DFT results

Pr4Mg3Rh2 (P2/m) by DFT-r2SCAN (remark: −0.81 eV and −0.83 eV on other faces) => difference in adsorption energy (H minus CH3) at the r2SCAN level -1.05 eV